Simulation summary

According to r2SCAN, AlGaSnI₆ (No. 146) (remark: doubtful: it includes the strain energy of another functional's geometry) has an excess enthalpy over a mechanical mixture of R3 Ga₂SnI₆ and R3 Al₂SnI₆ of -14.76 meV/atom.